DFT results

crystal; case; functional; remark; energy relative to the polar Pca21 film [meV per formula unit]
Sn-doped orthorhombic Pbcn HfO2 with 6.25% of cation sites doped; film constrained in plane to the (001) net of the polar phase, biaxially strained by +2%, own lowest-energy orientation, alloy modeled by one Hf30Sn2O64 SQS; DFT (PBEsol); not checked against measurements; 99.3
vacancy-compensated Mg-doped Pca2₁ Hf0.5Zr0.5O2, Mg on 6.25% of cation sites and vacancies on 3.12% of O sites; film constrained in plane to the (001) net of the polar phase, biaxially strained by +2%, own lowest-energy orientation, alloy modeled by one Hf15Zr15Mg2O62 SQS; r2SCAN+rVV10; not checked against measurements; -14.5
antipolar orthorhombic (Pbca) ZrO2 with uncompensated vacancies on 3.12% of the O sites; clamped to the polar phase's (111) plane at +2% biaxial strain, in its own lowest orientation, Zr32O62 cell; DFT (PBEsol); not checked against measurements; -2.8
yttrium-doped tetragonal HfO2 (space group P42/nmc) with Y on 6.25% of its cation sites and compensating vacancies on 1.56% of its O sites; film constrained in plane to the (001) net of the polar phase, biaxially strained by +2%, own lowest-energy orientation, alloy modeled by one Hf30Y2O63 SQS; r2SCAN meta-GGA; "the same calculation in r2SCAN+rVV10 missed its lab check; the tetragonal cell is distorted, and is tetragonal only on average"; 9.7
Sc:HfO2 in the antipolar Pbca phase, 6.25 cation% Sc, with compensating V_O on 1.56% of O sites; film constrained in plane to the (001) net of the polar phase, biaxially strained by -1%, own lowest-energy orientation, alloy modeled by one Hf30Sc2O63 SQS; r2SCAN+rVV10; not checked against measurements; -21.0
P21/c monoclinic phase of HfO2 with Mg dopants at 6.25% of cation sites and charge-neutralizing O vacancies at 3.12% of sites; film constrained in plane to the (111) net of the polar phase, biaxially strained by 0%, own lowest-energy orientation, alloy modeled by one Hf30Mg2O62 SQS; r2SCAN meta-GGA; "not checked against measurements; the monoclinic phase is strongly distorted"; 18.2
orthorhombic antipolar Hf0.5Zr0.5O2 (space group No. 61, Pbca) containing uncompensated oxygen vacancies on 1.56% of the O sublattice; film constrained in plane to the (001) net of the polar phase, biaxially strained by 0%, own lowest-energy orientation, alloy modeled by one Hf16Zr16O63 SQS; r2SCAN meta-GGA; not checked against measurements; -13.9
Sr:Hf0.5Zr0.5O2 in the antipolar Pbca phase, 6.25 cation% Sr, with compensating V_O on 3.12% of O sites; film constrained in plane to the (111) net of the polar phase, biaxially strained by -2%, own lowest-energy orientation, alloy modeled by one Hf15Zr15Sr2O62 SQS; r2SCAN meta-GGA; not checked against measurements; -27.2
barium-doped tetragonal Hf0.5Zr0.5O2 (space group P42/nmc) with Ba on 3.12% of its cation sites and compensating vacancies on 1.56% of its O sites; film constrained in plane to the (111) net of the polar phase, biaxially strained by +1%, own lowest-energy orientation, alloy modeled by one Zr16Hf15BaO63 SQS; HSE06 on r2SCAN+rVV10 geometries; "the same calculation in r2SCAN+rVV10 missed its lab check; the tetragonal cell is distorted, and is tetragonal only on average"; 49.0
Hf0.5Zr0.5O2 with the antipolar Pbca structure; film constrained in plane to the (101) net of the polar phase, biaxially strained by -2%, own lowest-energy orientation, alloy modeled by one Hf16Zr16O64 SQS; DFT (PBEsol); not checked against measurements; -23.0
monoclinic (P21/c) ZrO2 with Zn on 3.12% of the cation sites and compensating vacancies on 1.56% of the O sites; clamped to the polar phase's (001) plane at 0% biaxial strain, in its own lowest orientation, one quasi-random Zr31ZnO63 cell; DFT (PBEsol); not checked against measurements; -45.9
vacancy-compensated Lu-doped Pca2₁ ZrO2, Lu on 6.25% of cation sites and vacancies on 1.56% of O sites; film constrained in plane to the (001) net of the polar phase, biaxially strained by 0%, own lowest-energy orientation, alloy modeled by one Zr30Lu2O63 SQS; DFT (PBEsol); not checked against measurements; 0.0
N-doped m-ZrO2 (P21/c), 3.12% of anion sites substituted, with 1.56% compensating O vacancies; Zr32O61N2 supercell in its lowest-energy orientation, clamped to the -2% biaxially strained (001) plane of the polar phase; DFT-LDA; not checked against measurements; -29.5
vacancy-compensated Gd-doped Pca2₁ ZrO2, Gd on 12.5% of cation sites and vacancies on 3.12% of O sites; film constrained in plane to the (001) net of the polar phase, biaxially strained by 0%, own lowest-energy orientation, alloy modeled by one Zr28Gd4O62 SQS; r2SCAN+rVV10; "not checked against measurements; a more distorted form of the stress-free polar phase is lower"; 0.0
vacancy-compensated Nd-doped Pca2₁ HfO2, Nd on 6.25% of cation sites and vacancies on 1.56% of O sites; film constrained in plane to the (001) net of the polar phase, biaxially strained by -2%, own lowest-energy orientation, alloy modeled by one Hf30Nd2O63 SQS; DFT (PBEsol); not checked against measurements; -22.7
antipolar orthorhombic (Pbca) Hf0.5Zr0.5O2 with Gd on 12.5% of the cation sites and compensating vacancies on 3.12% of the O sites; clamped to the polar phase's (001) plane at -2% biaxial strain, in its own lowest orientation, one quasi-random Hf14Zr14Gd4O62 cell; HSE06 on r2SCAN+rVV10 geometries; not checked against measurements; -31.7